Calculated properties

When Cu3Nb2O8 (space group P-1, no. 2) is calculated with r2SCAN and HSE06, the frequency of the highest polar LO mode is 865 cm⁻¹.

We ran r2SCAN+U and HSE06 on ordered W0.5Mo0.5F3 (space group R-3, no. 148) and found that its frequency of the highest polar LO mode is 619 cm⁻¹.